crystal	system	theory	remark	result
the aqueous cleavage of the Al-N bond of Al(OH)2(H2O)-NHAl(OH)2(H2O) (a cluster model of AlN) by HF2⁻	3 further explicit waters, etchant at 1 mol/L, a path on which the metal first binds the new group	DLPNO-CCSD(T)/CBS//B3LYP-D4 plus ωB97M-V/SMD solvation	this method missed its lab check; includes the metal's uptake of water; the metal may hold too few waters; forms with a further bridge, which can be much lower, were left out	ΔG of the product complex vs. separated reactants (25 °C) -126.6 kJ/mol
Sc,H-codoped polar orthorhombic HfO2 (Pca2₁) with Sc on 3.12% of cation sites and H on 1.56% of anion sites	fully relaxed Hf31ScO63H supercell, one special quasi-random structure	HSE06 on r2SCAN+rVV10 geometries	not checked against measurements	calculated band-gap energy (counting any defect levels) 5.97 eV